DFT results

| compound | space group | theory | remark | ΔE<sub>mix</sub> vs. F-43m InAs and F-43m AlAs [meV atom⁻¹] |
|---|---|---|---|---|
| cubic ordered Al<sub>0.75</sub>In<sub>0.25</sub>As | P-43m | HSE03 | doubtful: it includes the strain energy of another functional's geometry | 11.05 |